| Formula | Symmetry | System | Method | Ionisation energy [eV] |
|---|---|---|---|---|
| gallium aluminum phosphide GaAlP₂ | P3m1, #156 | (11-20) slab, 11.5 Å thick film | HSE06@PBE | 6.01 |